Calculated properties

According to RPA@r2SCAN, ordered Mo<sub>0.5</sub>W<sub>0.5</sub>Ge<sub>2</sub> (Cmmm) has an alloy formation enthalpy from the I4/mmm parent compounds WGe<sub>2</sub> and MoGe<sub>2</sub> of 2.173 meV/atom.